La2MgSnO6 (P21/c); PBE0; volume 12.9 Å³ per atom
NaCu9 (P4/nmm); r2SCAN; volume 14.1 Å³ per atom
ScAu2Ga (P4/mmm); r2SCAN; volume 18.3 Å³ per atom
SnB2O4 (Ama2); r2SCAN; volume 9.7 Å³ per atom